Computed values

Ag₆MgF₈ (#148)
functional: r²SCAN
constant-volume specific heat (Cv, 298 K): 0.418 J g⁻¹ K⁻¹